Computed values

formula	space group	case	method	maximum PM-phase persistent d-shell moment [Bohr magnetons]	maximum instantaneous local moment of a d shell [Bohr magnetons]
tetragonal LaCuZnGa2	I-4m2	substitutional Co impurity at the Cu site (Co_Cu), on 1 of 5 sublattice sites	PBEsol+DMFT	0.982	1.635
monoclinic CuSO3	C2/m	-	PBEsol+DMFT	0.866	0.946